Computed values

## ordered Zr₀.₇₅Ti₀.₂₅Se₂ in Cm
MACE-MPA-0 (machine-learned potential) results
bulk modulus B: 48 GPa

## As1 Ca2 Cl1 Mg2 S2 in Imm2
r2SCAN+D3(BJ)-ATM results
average high-frequency dielectric constant: 5.326
directionally averaged long-wavelength refractive index: 2.308

## cubic diamond (C), under biaxial strain of -1.2% in the (110) plane
HSE results
computed band gap: 5.23 eV
measured: C (diamond, Fd-3m): band gap = 5.47 eV (undoped)

## KIrTe2 in P63/mmc
r²SCAN results
static k value: 12.8